Calculated properties

Compound & Symmetry & System & Functional & Remark & top zone-centre optical mode [cm^-1] \\
\hline
K$_2$AgI$_2$Br & Immm & - & PET-OMat-S (machine-learned potential) & without LO-TO splitting & 125 \\
CaReF$_6$ & R$\bar{3}$ & - & HSEsol & without LO-TO splitting & 683 \\
LuCuOS & P4/nmm & external pressure of 5 GPa & GGA-PBEsol & without LO-TO splitting & 592 \\
ScPd$_2$Au & P4/mmm & - & HSE & without LO-TO splitting & 202 \\
ordered Hf$_{0.5}$Zr$_{0.5}$Mo$_2$ & F$\bar{4}$3m & - & r²SCAN & without LO-TO splitting & 328 \\
Zr$_2$InN & P6$_3$/mmc & +1.5% uniaxial strain parallel to [0001] & GGA-PBEsol & without LO-TO splitting & 527 \\
BeCd$_3$ZnTe$_5$ & R3m & - & GGA-PBEsol & without LO-TO splitting & 462 \\
Ca$_3$BeN$_2$O & P4/mmm & - & MACE-MPA-0+D3(BJ) (machine-learned potential) & without LO-TO splitting & 1253 \\